DFT results

formula & method & result \\
\hline
α-gallium(III) oxide & DFT-HSE06 & HSE06 BTE lattice thermal conductivity κ_L in the best-conducting direction at 300 K 16.18 W m⁻¹ K⁻¹ \\
CaFe2O4-type strontium indate & DFT-HSE06 & HSE06 BTE lattice thermal conductivity κ_L in the best-conducting direction at 300 K 9.60 W m⁻¹ K⁻¹; Δκ_L/κ_L from natural to isotopically pure composition (HSE06, 300 K) 0.51 % \\